Computed values

We ran HLE17 on Cd4AsSe2I in I-4, tetragonal and found that its conduction-band effective mass is 0.12 mₑ.
When Ga2GeS in I-42d, tetragonal is calculated with DFT-r2SCAN, the atomic volume is 22.1 Å³/atom.
We ran DFT-r2SCAN on Ag2ZnSiO4 (1 0 0) in I-4, tetragonal (7.4 Å thick layer) and found that its calculated Eg is 1.16 eV.
When Mo3Si5C8 in R3m, rhombohedral is calculated with DFT-PBEsol, the density of states N(E) averaged over approximately EF ± 0.4 eV is 0.364 states/eV per atom.
When face-centered cubic Au (10-11) (12.1 Å thick layer) is calculated with TM, the density of states N(E) averaged over approximately EF ± 0.2 eV is 0.296 states/eV per atom.
We ran DFT-r2SCAN on Al_B^× (site 1 of 3) in Ga3Al2B3P8 in P222, orthorhombic (supercell size: 32 atoms, reference: pure elements) and found that its defect formation enthalpy ΔHf is -1.77 eV.
We ran DFT-HSE06 on PdAg2 (0 0 1) in I4/mmm, tetragonal (17.8 Å thick layer) and found that its density of states N(E) averaged over approximately EF ± 0.2 eV is 0.279 states/eV per atom.
When Ti11MoSe16 in Pm, monoclinic is calculated with DFT-r2SCAN, the a-axis lattice constant is 9.760 Å, the unit-cell parameter b is 7.167 Å and the c-axis lattice parameter is 9.866 Å.
We ran MACE-MPA-0 (machine-learned potential) on Fe7Co (1 0 0) in I4/mmm, tetragonal (7.9 Å thick layer) and found that its surface formation energy is 2.47 J/m^2.
We ran DFT-r2SCAN on TiWSi (0 0 1) in Pnma, orthorhombic (8.0 Å thick layer) and found that its workfunction is 4.54 eV.
We ran DFT-r2SCAN on Y4PtZn2Al (11-20) in R-3m, rhombohedral (12.4 Å thick layer) and found that its density of states N(E) averaged over approximately EF ± 0.2 eV is 0.623 states/eV per atom.
When Y_La in CaLaPdCu in Amm2, orthorhombic (1 out of 6) is calculated with r2SCAN+SOC, the density of states N(E) averaged over approximately EF ± 0.4 eV is 0.634 states/eV per atom.